Simulation summary

Compound; Symmetry; System; Functional; Remark; E_f [eV]
tetragonal Ca2Pt4CuSi3; P-4m2; neutral Cu antisite on the Si site (4-fold site), 30-atom supercell, referenced to the pure elements; r2SCAN+SOC; doubtful: it includes the strain energy of another functional's geometry; 1.0
monoclinic Y4CNSe2; P2/m; neutral N vacancy, 32-atom supercell, referenced to the pure elements; HSE06 hybrid DFT; doubtful: it includes the strain energy of another functional's geometry; 3.7
RuRh3Al4; Pmmm; neutral Ru vacancy, 32-atom cell, from the pure elements; DFT (PBEsol); -; 2.0
SnSi5C6; P-4m2; neutral H interstitial, 48-atom cell, from the pure elements; DFT (PBEsol); -; 1.8
hexagonal SrRh6SiAs3; P-6m2; neutral Si antisite on the As site, 33-atom supercell, referenced to the pure elements; DFT (PBEsol); -; -0.6
tetragonal ordered Hf0.25Zr0.5Ti0.25N; I-4m2; neutral Zr antisite on the Ti site, 32-atom supercell, referenced to the pure elements; r2SCAN meta-GGA; -; -0.2
Ca3NTe; Pm-3m; neutral Ca vacancy, 40-atom cell, from the pure elements; r2SCAN meta-GGA; -; -0.3
Ba2Au5Ge3; P-4m2; neutral Au vacancy (site 3 of 4), 30-atom cell, from the pure elements; DFT (PBEsol); -; 1.1
rhombohedral Sr2AuAl; R3m; neutral Al antisite on the Au site, 52-atom supercell, referenced to the pure elements; r2SCAN meta-GGA; -; 1.2
orthorhombic Pb6SeTe5; Pmmm; neutral Te vacancy (site 3 of 3), 24-atom supercell, referenced to the pure elements; DFT-LDA; doubtful: it includes the strain energy of another functional's geometry; 2.4
orthorhombic Cs2LiPO4; Cmc2_1; neutral Cs vacancy (7-fold site), 32-atom supercell, referenced to the pure elements; HSE06 hybrid DFT; doubtful: it includes the strain energy of another functional's geometry; 4.8
tetragonal In9Sn2Bi; P4/mmm; neutral In antisite on the Sn site, 24-atom supercell, referenced to the pure elements; rMS-RPBEl; doubtful: it includes the strain energy of another functional's geometry; 0.0